Simulation summary

Compound & Space group & Case & Method & Remark & net magnetization [μB per atom] & measured \\
\hline
VMn3Ge2C2 & P3m1 & - & r²SCAN & - & 0.79 & - \\
MnFe2Pd3 intermetallic & P4/mmm & fixed MnFe2Co3 cell & LDA (VWN) & - & 1.60 & - \\
CuF6Ge & P-1 & (001) plane strained biaxially by -1% & HSE06 & - & 0.12 & - \\
ErPt5 intermetallic & P6/mmm & - & PBEsol & - & 0.44 & - \\
lanthanum iron aluminum oxide (La2FeAlO6) & I4/m & (001) plane strained biaxially by +1.5% & optB86b-vdW+SOC & not the ground state & 0.50 & - \\
L21 MnRh2Sn & - & - & PBEsol+SOC & - & 1.17 & saturation moment per atom 0.775 μB (L21, spontaneous magnetisation at 4.2 or 5 K) \\
FeCoSn4 & I422 & - & PBEsol & - & 0.18 & - \\
iron boride (FeB) & Cmcm & sheared by +6.75% between the [100] and [001] axes & r²SCAN & - & 0.96 & unstrained FeB (FeB type, Pnma): saturation moment per atom 0.56 μB (bulk magnetic measurements) \\
kusachiite (Bi2CuO4) & - & - & HSE06 & not the ground state & 0.14 & - \\
BaRhSbO6 & P312 & - & r²SCAN & - & 0.22 & - \\
Co2Pd3Pt3 intermetallic & Fmmm & - & r²SCAN & - & 0.82 & - \\
tantalum titanium nitride (Ta3Ti2N5) & P-6m2 & - & HSE06 & - & 0.19 & - \\
manganese yttrium bismuth oxide (Mn2YBiO6) & R3 & fixed Mg2YBiO6 cell & r²SCAN & - & 0.80 & - \\
Fe2NiPd intermetallic & Cmmm & - & PBEsol+SOC & - & 1.60 & - \\
BaMnOS & P21/m & - & vdW-DF-C09 & - & 0.00 & - \\
Cr5NiPt2N2 & I4/mmm & - & PBEsol & doubtful & 0.36 & - \\
nickel germanide (Ni7Ge) & Fm-3m & (001) plane strained biaxially by +2.4% & r²SCAN & - & 0.47 & - \\
PrSeF & P4/nmm & - & r²SCAN & - & 0.67 & - \\
HfCo2Au intermetallic & P4/mmm & - & HSE06 & - & 0.43 & - \\
Cr5Pb intermetallic & Cmmm & fixed V5Pb cell & PBEsol & doubtful & 0.35 & - \\
Sr4CoAu & P4/mmm & - & r²SCAN+rVV10 & - & 0.26 & - \\
Ni3In intermetallic & P63/mmc & [1-100] axis strained uniaxially by -0.8% & rev-vdW-DF2 & - & 0.13 & - \\
HfCo2Al intermetallic & I4/mmm & - & HSEsol & - & 0.25 & HfCo2Al (Heusler): saturation moment per atom 0.205 μB \\
CuO3Si & Pmma & [010] axis strained uniaxially by -1.5% & PBEsol+SOC & not the ground state & 0.20 & - \\